DFT results

| Formula | Symmetry | Theory | Calculated Eg (direct) [eV] |
|---|---|---|---|
| SnCdFr2Te4 | I-42m, tetragonal | HSE | 2.14 |
| CuSrBS3 | C2/m, monoclinic | r²SCAN | 1.71 |